Computed values

1. Li4MoO5 (P-1): r2SCAN meta-GGA mean Bader effective charge QB of Li 0.90 e, mean Bader effective charge QB of Mo 2.83 e, mean Bader effective charge QB of O -1.29 e
2. CePaTe4 (Imm2): r2SCAN+rVV10 mean Bader effective charge QB of Ce 1.59 e, mean Bader effective charge QB of Pa 1.80 e, mean Bader effective charge QB of Te -0.85 e
3. Pd9Si2Sb (P4/mmm): r2SCAN meta-GGA mean Bader effective charge QB of Pd -0.20 e, mean Bader effective charge QB of Si 0.59 e, mean Bader effective charge QB of Sb 0.66 e
4. Ba2CuAsP (Cmc21): r2SCAN+rVV10 mean Bader effective charge QB of Ba 1.31 e, mean Bader effective charge QB of Cu 0.01 e, mean Bader effective charge QB of As -1.32 e, mean Bader effective charge QB of P -1.31 e
5. TlEuMo2O8 (P4/nnc): r2SCAN meta-GGA mean Bader effective charge QB of Tl 0.84 e, mean Bader effective charge QB of Eu 2.23 e, mean Bader effective charge QB of Mo 2.73 e, mean Bader effective charge QB of O -1.07 e
6. Ca5LaMg4 (P4/mmm): r2SCAN meta-GGA mean Bader effective charge QB of Ca 1.16 e, mean Bader effective charge QB of La -0.68 e, mean Bader effective charge QB of Mg -1.28 e
7. CeMn2B6 (Immm): r2SCAN meta-GGA mean Bader effective charge QB of Ce 1.53 e, mean Bader effective charge QB of Mn 0.74 e, mean Bader effective charge QB of B -0.50 e
8. SrYNi2In4 (Amm2): r2SCAN meta-GGA mean Bader effective charge QB of Sr 1.30 e, mean Bader effective charge QB of Y 1.62 e, mean Bader effective charge QB of Ni -0.82 e, mean Bader effective charge QB of In -0.32 e
9. MgHfIn (P63/mmc): r2SCAN meta-GGA mean Bader effective charge QB of Mg 1.51 e, mean Bader effective charge QB of Hf 0.53 e, mean Bader effective charge QB of In -2.04 e
10. Ni3Zn (Pm-3m): r2SCAN meta-GGA mean Bader effective charge QB of Ni -0.11 e, mean Bader effective charge QB of Zn 0.32 e
11. La5Ni6Al11 (Cmmm): r2SCAN meta-GGA mean Bader effective charge QB of La 1.27 e, mean Bader effective charge QB of Ni -1.92 e, mean Bader effective charge QB of Al 0.47 e
12. Am2ZrTiO6 (I4/m): r2SCAN+U mean Bader effective charge QB of Am 1.69 e, mean Bader effective charge QB of Zr 2.56 e, mean Bader effective charge QB of Ti 2.29 e, mean Bader effective charge QB of O -1.37 e